Computed values

1. triclinic C18H18Cl2N2O2 (space group P-1, no. 2), under biaxial strain of -2% in the (010) plane: rVV10 energy relative to the unstrained structure 0.511 meV/atom, average in-plane stress (tensile positive) -0.437 GPa